Formula	Space group	Case	Functional	γ_surf [J/m2]
CNNbTi (100) surface	C2/m, monoclinic	8.7 Å film	r²SCAN	1.54